Compound & Symmetry & System & Theory & Remark & EA [eV] \\
\hline
In4Se3S & - & Sb substituting for Se (site 3 of 3) in a sheet, 1 in 12 & HISS & doubtful & 5.57 \\
(11$\bar{2}$0)-oriented rhombohedral HgIn$_4$P$_4$S surface & R3m & 4.2 Å film & LDA & - & 3.61 \\